Computed values

r2SCAN gives the Co-Ni-Ir-In compound CoNiIr₃In₂ (space group P6₃/mmc) an atomic volume of 17 Å^3/atom.